According to HSE06 ΔSCF on r2SCAN geometries, an O atom (neighbours Ga at 1.86 Å (which has 4 O), Zn at 2.02 Å (4 O), Zn at 2.08 Å (4 O), Zn at 2.17 Å (4 O); 2.56 Å from the defect) at an O vacancy (charge +2; the missing O was bonded to 1 In and 2 Ga; nearest metals Ga at 2.4 Å, Zn at 2.7 Å, Ga at 2.7 Å, In at 2.8 Å and Zn at 2.8 Å) in melt-quenched amorphous InGaZnO₄ (quench rate 3 K/ps) (remark: not checked against measurements; a learned potential made the glass; without the cell's charged background, about 0.2 eV higher per unit of positive charge) has a core-level O 1s binding-energy shift (relative to its element's mean in the defect-free film) of 0.57 eV.